Simulation summary

When an O atom (bonded to 2 In and 2 Zn; 3.69 Å from the defect) at an O vacancy (charge +2; the missing O was bonded to 2 In, 1 Ga and 1 Zn; nearest metals Zn at 2.5 Å, In at 2.5 Å, Ga at 2.7 Å, In at 2.8 Å and Zn at 3.1 Å) in am-InGaZnO4 is calculated with HSE06 on r2SCAN geometries (remark: such values missed their lab check; a learned potential made the glass), the nuclear quadrupole coupling constant C_Q of ¹⁷O is -3.09 MHz.